r2SCAN+rVV10 predicts that Fe-doped wurtzite AlN with Fe on 4.17% of cation sites (stress-free, one quasi-random Al46Fe2N48 cell, single domain) (remark: not checked against measurements) has a piezoelectric constant e33 of 1.47 C/m², a piezoelectric constant e31 of -0.59 C/m², a piezoelectric constant e15 of -0.30 C/m² and a piezoelectric constant e31,f of a clamped film of -1.01 C/m².

PBEsol predicts that polar o-HfO$_2$ with 6.25% of the cations replaced by Ti ((111) film at -1% biaxial strain, one quasi-random Hf30Ti2O64 cell, single domain, axis 1 the long one and 3 along the polarization as counted from fluorite) (remark: not checked against measurements) has a piezoelectric constant e33 of -1.51 C/m², a piezoelectric constant e31 of -1.62 C/m², a piezoelectric constant e32 of -1.58 C/m², a piezoelectric constant e15 of -0.27 C/m² and a piezoelectric constant e24 of 0.75 C/m².

r²SCAN gives Sc-doped wurtzite AlN with Sc on 16.7% of cation sites (stress-free, one quasi-random Al40Sc8N48 cell, single domain) a piezoelectric constant e33 of 1.92 C/m², a piezoelectric constant e31 of -0.66 C/m², a piezoelectric constant e15 of -0.27 C/m² and a piezoelectric constant e31,f of a clamped film of -1.48 C/m².

PBEsol gives polar o-ZrO$_2$ with 12.5% of the cations replaced by Gd and 3.12% of the O sites left vacant as compensation ((111) film at +2% biaxial strain, one quasi-random Zr28Gd4O62 cell, single domain, axis 1 the long one and 3 along the polarization as counted from fluorite) (remark: not checked against measurements; the polar phase is strongly distorted; a more distorted form of the stress-free polar phase is lower; functionals disagree widely) a piezoelectric constant e33 of -0.70 C/m².

r2SCAN+rVV10 gives polar orthorhombic (Pca21) ZrO2 with Ta on 12.5% of the cation sites and compensating vacancies on 3.12% of the cation sites (stress-free, one quasi-random Zr27Ta4O64 cell, single domain, axis 1 the long one and 3 along the polarization as counted from fluorite) (remark: not checked against measurements) a piezoelectric constant e33 of -1.91 C/m², a piezoelectric constant e31 of -1.94 C/m², a piezoelectric constant e32 of -1.92 C/m², a piezoelectric constant e15 of -0.25 C/m² and a piezoelectric constant e24 of 0.84 C/m².

HSE06 predicts that Zn-Si co-doped wurtzite GaN with 12.5% Zn and 12.5% Si on the cation sites (stress-free, one quasi-random Ga36Zn6Si6N48 cell, single domain) (remark: not checked against measurements) has a piezoelectric constant e33 of 0.70 C/m², a piezoelectric constant e31 of -0.41 C/m², a piezoelectric constant e15 of -0.28 C/m² and a piezoelectric constant e31,f of a clamped film of -0.58 C/m².

LDA predicts that polar o-Hf$_{0.5}$Zr$_{0.5}$O$_2$ with 6.25% of the cations replaced by Sr and 3.12% of the O sites left vacant as compensation ((001) film at 0% biaxial strain, one quasi-random Hf15Zr15Sr2O62 cell, single domain, axis 1 the long one and 3 along the polarization as counted from fluorite) (remark: not checked against measurements) has a piezoelectric constant e33 of -1.59 C/m², a piezoelectric constant e31 of -0.83 C/m², a piezoelectric constant e32 of -1.72 C/m², a piezoelectric constant e15 of -0.14 C/m² and a piezoelectric constant e24 of 0.59 C/m².

LDA predicts that HfO$_2$ in space group Pca2₁ (No. 29) ((011) film at 0% biaxial strain, single domain, axis 1 the long one and 3 along the polarization as counted from fluorite) (remark: not checked against measurements) has a piezoelectric constant e33 of -1.47 C/m², a piezoelectric constant e31 of -1.26 C/m², a piezoelectric constant e32 of -1.36 C/m², a piezoelectric constant e15 of -0.16 C/m² and a piezoelectric constant e24 of 0.71 C/m².

LDA gives polar o-Hf$_{0.5}$Zr$_{0.5}$O$_2$ with 18.8% of the cations replaced by La and 4.69% of the O sites left vacant as compensation (stress-free, one quasi-random Hf13Zr13La6O61 cell, single domain, axis 1 the long one and 3 along the polarization as counted from fluorite) (remark: not checked against measurements; functionals disagree widely) a piezoelectric constant e33 of -0.38 C/m².

LDA predicts that polar Pca2₁ ZrO$_2$ with cation-site fractions of 6.25% Gd and 6.25% Ta (stress-free, one quasi-random Zr28Gd2Ta2O64 cell, single domain, axis 1 the long one and 3 along the polarization as counted from fluorite) (remark: not checked against measurements) has a piezoelectric constant e33 of -1.84 C/m², a piezoelectric constant e31 of -1.27 C/m², a piezoelectric constant e32 of -1.69 C/m², a piezoelectric constant e15 of -0.17 C/m² and a piezoelectric constant e24 of 0.82 C/m².

LDA predicts that Hf$_{0.5}$Zr$_{0.5}$O$_2$ in space group Pca2₁ (No. 29) ((101) film at -1% biaxial strain, one quasi-random Hf16Zr16O64 cell, single domain, axis 1 the long one and 3 along the polarization as counted from fluorite) (remark: not checked against measurements) has a piezoelectric constant e33 of -1.76 C/m², a piezoelectric constant e31 of -1.16 C/m², a piezoelectric constant e32 of -1.67 C/m², a piezoelectric constant e15 of -0.17 C/m² and a piezoelectric constant e24 of 0.72 C/m².

r²SCAN gives La-doped wurtzite AlN with La on 33.3% of cation sites ((0001) film at -3% biaxial strain, one quasi-random Al32La16N48 cell, single domain) (remark: not checked against measurements; functionals disagree widely) a piezoelectric constant e33 of 0.05 C/m².

PBEsol gives polar orthorhombic (Pca21) ZrO$_2$ with N on 3.12% of the anion sites and compensating vacancies on 1.56% of the O sites ((001) film at -2% biaxial strain, Zr32O61N2 cell, single domain, axis 1 the long one and 3 along the polarization as counted from fluorite) (remark: not checked against measurements; functionals disagree widely) a piezoelectric constant e33 of -0.55 C/m².

LDA gives Pca21-phase ZrO$_2$ doped with 12.5% Al and 6.25% Ge (cation-site basis) and containing 3.12% compensating O vacancies (O-site basis) (stress-free, one quasi-random Zr26Al4Ge2O62 cell, single domain, axis 1 the long one and 3 along the polarization as counted from fluorite) (remark: not checked against measurements; the polar phase is strongly distorted) a piezoelectric constant e33 of -1.59 C/m², a piezoelectric constant e31 of 0.05 C/m², a piezoelectric constant e32 of -1.16 C/m², a piezoelectric constant e15 of 0.28 C/m² and a piezoelectric constant e24 of 1.18 C/m².

LDA gives wurtzite AlN with La on 8.33% of the cation sites, with the dopants confined to every second basal plane (stress-free, Al44La4N48 cell, single domain) (remark: not checked against measurements) a piezoelectric constant e33 of 1.43 C/m², a piezoelectric constant e31 of -0.61 C/m², a piezoelectric constant e15 of -0.54 C/m² and a piezoelectric constant e31,f of a clamped film of -1.06 C/m².

r²SCAN gives polar o-Hf$_{0.5}$Zr$_{0.5}$O$_2$ with 18.8% of the cations replaced by Cr and 4.69% of the O sites left vacant as compensation (stress-free, one quasi-random Hf13Zr13Cr6O61 cell, single domain, axis 1 the long one and 3 along the polarization as counted from fluorite) (remark: not checked against measurements) a piezoelectric constant e33 of -1.88 C/m², a piezoelectric constant e31 of -1.23 C/m², a piezoelectric constant e32 of -0.99 C/m², a piezoelectric constant e15 of -0.32 C/m² and a piezoelectric constant e24 of 0.42 C/m².

LDA predicts that In-doped wurtzite Al$_{0.67}$Sc$_{0.33}$N with In on 16.7% of cation sites (stress-free, one quasi-random Al24Sc16In8N48 cell, single domain) (remark: not checked against measurements) has a piezoelectric constant e33 of 2.46 C/m², a piezoelectric constant e31 of -0.74 C/m², a piezoelectric constant e15 of -0.30 C/m² and a piezoelectric constant e31,f of a clamped film of -2.42 C/m².

r2SCAN+rVV10 predicts that polar o-Hf$_{0.5}$Zr$_{0.5}$O$_2$ with 3.12% of the cations replaced by Zn and 1.56% of the O sites left vacant as compensation ((001) film at -2% biaxial strain, one quasi-random Zr16Hf15ZnO63 cell, single domain, axis 1 the long one and 3 along the polarization as counted from fluorite) (remark: not checked against measurements) has a piezoelectric constant e33 of -0.77 C/m², a piezoelectric constant e31 of -0.78 C/m², a piezoelectric constant e32 of -1.87 C/m², a piezoelectric constant e15 of -0.04 C/m² and a piezoelectric constant e24 of 0.80 C/m².

HSE06 gives wurtzite GaN doped with Ti (12.5% of cation sites), charge-compensated by cation vacancies (4.17% of cation sites) (stress-free, one quasi-random Ga40Ti6N48 cell, single domain) (remark: not checked against measurements) a piezoelectric constant e33 of 0.93 C/m², a piezoelectric constant e31 of -0.30 C/m², a piezoelectric constant e15 of -0.22 C/m² and a piezoelectric constant e31,f of a clamped film of -0.59 C/m².

r²SCAN predicts that Sc-doped wurtzite GaN with Sc on 50% of cation sites ((0001) film at 0% biaxial strain, one quasi-random Ga24Sc24N48 cell, single domain) (remark: not checked against measurements) has a piezoelectric constant e33 of 2.52 C/m², a piezoelectric constant e31 of -0.57 C/m², a piezoelectric constant e15 of -0.17 C/m² and a piezoelectric constant e31,f of a clamped film of -2.62 C/m².

r²SCAN gives wurtzite AlN with Mg on 16.7% of the cation sites and Ta on 8.33% of the cation sites ((0001) film at +1% biaxial strain, one quasi-random Al36Mg8Ta4N48 cell, single domain) (remark: not checked against measurements) a piezoelectric constant e33 of 2.01 C/m², a piezoelectric constant e31 of -0.49 C/m², a piezoelectric constant e15 of -0.19 C/m² and a piezoelectric constant e31,f of a clamped film of -1.34 C/m².

LDA predicts that polar orthorhombic (Pca21) Hf0.5Zr0.5O2 with Ga on 6.25% of the cation sites and compensating vacancies on 1.56% of the O sites ((001) film at -3% biaxial strain, one quasi-random Hf15Zr15Ga2O63 cell, single domain, axis 1 the long one and 3 along the polarization as counted from fluorite) (remark: not checked against measurements; functionals disagree widely) has a piezoelectric constant e33 of -0.23 C/m².

LDA predicts that Zn-Zr co-doped wurtzite AlN with 8.33% Zn and 8.33% Zr on the cation sites ((0001) film at +3% biaxial strain, one quasi-random Al40Zn4Zr4N48 cell, single domain) (remark: not checked against measurements) has a piezoelectric constant e33 of 2.82 C/m², a piezoelectric constant e31 of -0.56 C/m², a piezoelectric constant e15 of -0.17 C/m² and a piezoelectric constant e31,f of a clamped film of -2.08 C/m².

r2SCAN+rVV10 gives wurtzite AlN with Sb on 8.33% of the cation sites (stress-free, one quasi-random Al44Sb4N48 cell, single domain) (remark: not checked against measurements) a piezoelectric constant e33 of 0.81 C/m², a piezoelectric constant e31 of -0.51 C/m², a piezoelectric constant e15 of -0.11 C/m² and a piezoelectric constant e31,f of a clamped film of -0.74 C/m².